Computed values

C10H10N4 (P21212) / r²SCAN+rVV10 / theoretical E_gap 2.69 eV
NbGa2Al (I-4m2, tetragonal) / r2SCAN meta-GGA / theoretical E_gap 0.00 eV
Tl2NiBr5 (I4mm, tetragonal) / HSE06 hybrid DFT / theoretical E_gap 0.49 eV
Sc2NpO6 (P4_2/mnm, tetragonal) / HSE06 hybrid DFT / theoretical E_gap 3.73 eV
Sc2Pd6Ga (R-3m, rhombohedral) / r2SCAN meta-GGA / theoretical E_gap 0.00 eV
BiScIrO6 (P-31c, trigonal) / HSE06 hybrid DFT / theoretical E_gap 0.59 eV
Y2Sc3S7 (C2/m) / r2SCAN meta-GGA / theoretical E_gap 0.00 eV
BaIr4Sn6 (I-42m, tetragonal) / r2SCAN meta-GGA / theoretical E_gap 0.00 eV